Computed values

Formula; Space group; Method; Remark; Mixing enthalpy with respect to P-62m Ca2Ag and P-62m Y2Ag [meV atom⁻¹]
CaY5Ag3; Amm2; DFT (LDA); doubtful: it includes the strain energy of another functional's geometry; 25.22
Ca5YAg3; Amm2; rMS-RPBEl; doubtful: it includes the strain energy of another functional's geometry; 45.38